As-site-doped GaAs (F-43m) with 6.9×10²⁰ S atoms per cm³ (3.12% of that sublattice), periodic array of neutral dopants, at the undoped r2SCAN lattice, site symmetry -43m by DFT-r2SCAN (remark: not checked against measurements) → ⟨dNN⟩ around S 2.482 Å, off-centre displacement of sulfur 0.00 Å, average nearest-neighbor distance of the replaced atom in the undoped crystal 2.454 Å
InGaZnO₄ in the R3m structure with 6.25% S occupancy of the O positions (dopant density 3.1×10²¹ cm⁻³), crystal with Ga and Zn in separate layers, periodic array of neutral dopants, site beside 1 Ga and 3 Zn, at the undoped r2SCAN lattice, site symmetry 3m by DFT-r2SCAN (remark: not checked against measurements; another form is close in energy, and other methods may prefer it) → ⟨dNN⟩ around S 2.209 Å, min. NN distance of S 2.194 Å, maximum S–ligand bond length 2.253 Å, off-centre displacement of sulfur 0.18 Å, average nearest-neighbor distance of the replaced atom in the undoped crystal 1.988 Å, direction-averaged linear strain of the lattice at zero stress 1.249 %